Computed values

Q: What does r²SCAN+rVV10 give for the (10-1) facet of Mg2(CH2O2N)(BO3) [C2]?
A: The surface energy is 0.8 J/m².

Task: estimate the r2SCAN result for the (210) surface of CdSiN2 [Pna21].
Answer: surface energy 1.8 J/m²

Task: estimate the r2SCAN result for Ca2Sb2O7 [Fd-3m].
Answer: density 5.22 g/cm³, energy above competing phases 26 meV/atom and cohesive energy 4.95 eV/atom

Q: What does r2SCAN give for the FePd2Ga7 (110) surface [I4/mmm]?
A: The surface energy is 1.0 J/m².